Calculations on niobium diboride (R-3m) with DFT-r2SCAN (remark: without LO-TO splitting) yield a top zone-centre optical mode of 669 cm^-1. With rVV10, we obtain for CuSnGe2O6 (R3) (remark: without LO-TO splitting) a top zone-centre optical mode of 576 cm^-1.